Simulation summary

When an O atom (neighbours Ga at 1.84 Å (which has 4 O), Ga at 1.84 Å (3 O), Zn at 1.96 Å (4 O); 2.39 Å from the defect) at an O vacancy holding one H (charge -1; as H on metal; the missing O was bonded to 3 Ga; nearest metals Ga at 1.8 Å, Ga at 2.4 Å, Ga at 2.5 Å, Ga at 2.6 Å and Zn at 3.0 Å) in amorphous Ga-Zn oxide (Ga:Zn = 2:1) is calculated with DFT (r2SCAN) (remark: not checked against measurements; a learned potential made the glass; metals trap two of the electrons, and in HSE06 such forms are almost never as stable as charge +1; without the cell's charged background, about 0.2 eV higher per unit of positive charge; with the core hole its sign may differ), the initial-state O 1s binding-energy shift (relative to its element's mean in the defect-free film) is -0.46 eV and the initial-state O 1s binding-energy shift (relative to the same atom without the defect) is -0.41 eV.